Formula & Space group & System & Functional & Remark & Result & expt. \\
\hline
KO2Y & No. 194 & - & AM05 & - & calculated widest gap near the Fermi level 4.171 eV; calculated gap between filled and empty levels 4.171 eV & - \\
GaMg4Rh & No. 140 & V_{Rh}^0, relative to the pure elements, supercell of 24 atoms & r2SCAN+rVV10 & doubtful: it includes the strain energy of another functional's geometry & formation energy 2.11 eV & - \\
CoCuFeSn2 & No. 51 & - & DFT-PBEsol & - & density of states within about 0.4 eV of the Fermi level 0.876 states/eV per atom; spin polarisation near the Fermi level -18.90 %; shear modulus (Hill average) 69.22 GPa; Young's modulus (Hill average) 177.6 GPa; highest zone-centre vibration of the computed cell 291.6 cm⁻¹; largest spin moment on one atom 1.414 μB & - \\
(11-20)-oriented Co2Ge2NiPd surface & No. 156 & 6.0 Å slab & HISS & - & magnetic moment 0.60 μB per atom & - \\
Mo2S4Te2W & No. 8 & 2D form, 2-layer & HSE06+D3 & - & cleavage energy 0.37 J/m² & - \\
Al4Cu3Pt & No. 229 & - & DFT-r2SCAN & - & lattice constant a 5.971 Å; density 7.701 g/cm³; mean distance to the nearest neighbour 2.586 Å; mean distance from Cu to its 8 nearest neighbours 2.586 Å & - \\
(010)-oriented C4HfMoTa2 surface & No. 12 & 7.9 Å slab & WC & - & work function 3.94 eV & - \\
AsGeSbZn & No. 24 & - & DFT-PBEsol & - & volume 25.2 Å³ per atom & - \\
(110)-oriented AgCuHfIn surface & No. 216 & 11.5 Å slab & DFT-PBEsol & doubtful & density of states within about 0.2 eV of the Fermi level 0.512 states/eV per atom & - \\
CsKS & No. 129 & V_{K}^0, supercell of 24 atoms & RS-DDH & - & net spin moment of the cell 1 μB; largest spin moment on one atom 0.223 μB & - \\
Al3As4In & No. 156 & - & DFT-PBEsol & - & volume 24.2 Å³ per atom & - \\
SnPt2O6 & C2/m & sheet, 2 layers & r2SCAN+D3(BJ) & - & hole mass (harmonic mean over directions) 2.119 m_e & - \\
(10-10)-oriented Bi2Sr6Zn surface & No. 189 & 7.6 Å slab & DFT-r2SCAN & - & surface energy 0.43 J/m² & - \\
AsSn2Te & No. 166 & I_{Te}, 1 out of 7 & rMS-RPBEl & doubtful: it includes the strain energy of another functional's geometry & substitution energy 0.22 eV & - \\
GeLa2MgO6 & No. 148 & W_{La}, 1 out of 6 & DFT-HSE06 & doubtful & calculated widest gap near the Fermi level 2.876 eV & - \\
TaCu5 & P4/mmm & - & DFT-HSE06 & doubtful: it includes the strain energy of another functional's geometry & formation energy 0.10 eV per atom & - \\
Ni3Pt & No. 166 & - & BEEF-vdW & - & magnetic moment 0.58 μB per atom & Ni0.75Pt0.25 (alloy): saturation moment per atom 0.44 μB \\
Ba2Ag3Al4Sn & C222 & In substituting for Al (site 3 of 3), 1 in 12 & DFT-r2SCAN & - & substitution energy -0.36 eV & - \\
Br2I2Zr & No. 15 & V_{Zr}^0, supercell of 30 atoms & rVV10 & - & largest shift of a host atom 2.292 Å & - \\
Al3In2P4Sb & No. 8 & - & DFT-HSE06 & - & volume 23.9 Å³ per atom & - \\
GaPdSrZn & No. 160 & La_{Sr}, 1 out of 8 & DFT-PBEsol & - & density of states within about 0.4 eV of the Fermi level 0.480 states/eV per atom & - \\
Ag3Al4Sr2Zn & No. 21 & In_{Ag} (4-fold site), 1 out of 9 & PET-OMat-S (machine-learned potential) & - & substitution energy -0.10 eV & - \\
(11-20)-oriented NRhTi2 surface & No. 166 & 5.8 Å slab & DFT-r2SCAN & - & mean distance to the nearest neighbour 2.138 Å; distance between the film's outermost nuclei 4.361 Å; shortest distance between two atoms 1.977 Å & - \\
CdSe2Zn & No. 31 & V_{Cd}^0, relative to the pure elements, supercell of 32 atoms & MACE-MPA-0 (machine-learned potential) & - & formation energy 2.14 eV & - \\